{"formula": "otherwise H-terminated diamond (110) surface", "case": "reaction C2H4(g) → C2H4* (addition to dangling bonds; one C atom bonds to the bare site) at a bare C atom, H on an adjacent C, 1.07 nm² surface cell", "xc": "rev-vdW-DF2//r2SCAN+rVV10", "remark": "not checked against measurements", "adsorption energy before reaction (negative if bound) [eV]": -0.21, "reaction energy (from the separated reactants to the product) [eV]": 0.04}
{"formula": "rutile SnO2", "sg": "P42/mnm", "case": "Ga on Sn's site next to Nb on Sn's site, charge +1, spin 1/2, about Cs symmetry, nucleus: Sn with 6 O at 2.06 to 2.07 Å, 4.67 Å from the atom with the most spin", "xc": "r2SCAN on HSE06 geometries", "net spin on the atom (in its Voronoi cell) [electrons]": -0.001}
{"formula": "bare monoclinic ZrO2(-111)", "case": "Zr atom (bonded to 4 N, and to 2 O of the surface) of intact adsorbed Zr(NEtMe)4, coverage 0.75 per nm²", "xc": "HSE06 ΔSCF on r2SCAN+rVV10 geometries", "remark": "not checked against measurements; less sure for a transition metal in a compound", "core-level Zr 3d5/2 binding-energy shift (relative to Zr bonded to 4 N in gaseous Zr(NEtMe)4) [eV]": 0.51}
{"formula": "In-Zn-O in the amorphous phase (In:Zn at. ratio 1:3)", "case": "Zn atom (bonded to 4 O; 3.93 Å from the defect) at an O vacancy holding one H (charge +1; as H on metal; the missing O was bonded to 4 Zn; nearest metals Zn at 1.9 Å, Zn at 2.0 Å, Zn at 2.0 Å, Zn at 3.0 Å and Zn at 3.5 Å)", "xc": "r²SCAN", "remark": "such values missed their lab check; a learned potential made the glass; the sign means little, as η is near 1", "quadrupole coupling C_Q of ⁶⁷Zn [MHz]": -22.1, "field-gradient asymmetry η": 0.96}
{"formula": "wurtzite GaN", "sg": "#186", "case": "point defect Na_Ga, charge -2, C3v symmetry, local vibrational mode: the 3rd highest of 7, mostly of atoms other than the defect's Na, 2-fold degenerate", "xc": "RPBE at r2SCAN's lattice", "remark": "may lie within the host's longitudinal optical band", "harmonic wavenumber [cm-1]": 751}
{"formula": "Ru(10-10) with 4.4 F per nm² on its terrace", "case": "etch step *RuO + *F → RuOF(g) (the Ru is an adatom, and takes F from the terrace), 0.92 nm² cell", "xc": "RPBE//r2SCAN+rVV10", "remark": "not checked against measurements; its electronic state is in doubt; r2SCAN+rVV10's magnetism here may be an artefact; the saddle may be that of another motion", "activation barrier [eV]": 0.04, "reverse barrier (from the adsorbed products) [eV]": -0.06}
{"formula": "Si-terminated HfSi(210) slab with CH3CH2C adsorbed (bulk axes b < c < a)", "xc": "rev-vdW-DF2", "remark": "this method missed its lab check", "formation energy (against CH4(g) and H2(g)) [eV]": 2.14}
{"formula": "4-layer stack of WSi2N4 in AbBcBbA BcCaCcB CaAbAaC BcCaCcB stacking", "case": "site letters run upward through the stack, cations lowercase and anions uppercase", "xc": "rev-vdW-DF2 with spin-orbit coupling", "remark": "not checked against measurements", "calculated band gap [eV]": 1.76}